formula & space group & system & method & remark & isotropic hyperfine parameter a for ²⁷Al [MHz] & ²⁷Al anisotropic hyperfine constant b (A∥ = a + 2b) [MHz] \\
\hline
wurtzite AlN & P63mc & Cr on Al's site, charge 0, spin 3/2, about Cs symmetry, nucleus: Al with 4 N at 1.85 to 1.90 Å, 3.15 Å from the atom with the most spin, mean of 2 alike & DD-PBE0 on HSE06 geometries & the isotropic part lacks core polarization & 4.92 & 0.55 \\
alpha-Al2O3 & #167 & Co_Al, charge -2, spin 1, about C3 symmetry, nucleus: Al with 6 O at 1.78 to 2.00 Å, 3.56 Å from the atom with the most spin, mean of 3 alike & DD-PBE0 on HSE06 geometries & the isotropic part lacks core polarization & 0.64 & 0.42 \\